The (001) surface of LiSi₂B in P4₂/nmc, No. 137 (Li-terminated, with Si beneath, from the bulk band edges) was studied in hybrid DFT (HSE06), where its ionization energy equals 4.40 eV.
Within r²SCAN+rVV10, the (101) surface of C₅H₁₀N₇NaO₂ in P1̄, No. 2 (H₂O-terminated, with N beneath) is found to have a surface energy of 0.23 J/m2.